a V_N–H complex near the Si$_{3}$N$_{4}$/polar GaN interface (6.0 Å into the GaN from interface 2, the N face, (000-1), of GaN against Si3N4) was studied in HSE06 (remark: one site in one model; the passivant doesn't stay bonded at the defect; not checked against measurements), where its H dissociation energy to an interstitial site 4.9 Å into GaN, E$_{F}$ at E$_{V}$ of GaN (positive if bound) equals -0.76 eV and its E$_{b}$ (positive = bound) vs. H_i at 4.9 Å depth in GaN, E$_{F}$ = (E$_{V}$ + E$_{C}$)/2 of GaN equals -0.11 eV.